First-principles data

We ran LAK on r2SCAN geometries on a Ga atom (bonded to 4 O; 3.99 Å from the defect) at an O vacancy holding one H (charge +1; as H on metal; the missing O was bonded to 1 In and 2 Ga; nearest metals Ga at 2.0 Å, In at 2.1 Å, Ga at 3.0 Å, Ga at 3.1 Å and Ga at 3.6 Å) in amorphous In-Ga-O with In:Ga = 1:5 (remark: such values missed their lab check; a learned potential made the glass) and found that its C_Q (e²qQ/h) of ⁷¹Ga is 22.2 MHz.